Formula & Symmetry & Method & Pd–Cu nearest-neighbor distance [Å] & Sr–Cu nearest-neighbor distance [Å] & Sr–Pd nearest-neighbor distance [Å] \\
\hline
rhombohedral Sr2PdCu & R3m & r2SCAN+rVV10 & 2.51 & 3.18 & 3.18 \\